- Ag2HgGeTeSe3 (space group #8): r²SCAN net spin moment 0.0 μB per atom
- Gd2Co2Al (space group #71): r²SCAN calculated density 7.94 g cm⁻³, signed distance to the hull of all other phases (positive above) 32 meV atom⁻¹, cohesive energy Ec 4.45 eV/atom, DOS at the Fermi level 0.76 per eV per atom
- AgAl5S8 (space group #216): HSE06 with spin-orbit coupling offset of the lowest direct bandgap above the fundamental bandgap (HSE06 hybrid functional with spin–orbit interaction) 0.01 eV, HSE06 energy gap without minus with spin-orbit interaction 0.01 eV
- NbCoAs (space group #62): r²SCAN bulk modulus 213 GPa
- half-Heusler ScRhTe, light: 520, lifetime: 1, gap: G0W0, bands: semilocal: AMSET (on r2SCAN's bands) μn in the cell 178.3 cm² V⁻¹ s⁻¹, hole mobility in the cell 300.5 cm² V⁻¹ s⁻¹
- Pd3Te4 (space group C2/m), (20-1) surface: r2SCAN+rVV10 work function Φ 4.9 eV
- Mn2Be3B2 (space group #12): r²SCAN maximum magnetic moment on an individual atom 1.94 μB, magnetic polarization J 0.00 T, absolute spin polarisation at the Fermi level 0.00 %, ferromagnetic stabilization energy relative to the lowest competing magnetic order -21 meV per magnetic atom
- KAsF6 (space group #148): HSE calculated Eg (direct) 8.15 eV
- HgAl2Sb2O7 (10-11) (space group #155): r²SCAN surface energy 0.3 J/m^2
- HfCuGeAs (space group #129): derived from the RPA on the volume (on r2SCAN's orbitals) RPA mass density 9.94 g cm⁻³
- MnV2O4 (space group Fd-3m): r²SCAN (remark: the magnetic order is undecided) net spin moment 0.4 μB per atom [experimental value: saturation moment per atom = 0.293 μB (spinel, 4 K)]
- Sc2SCl2 (space group C2/m): r²SCAN net spin moment 0.0 μB per atom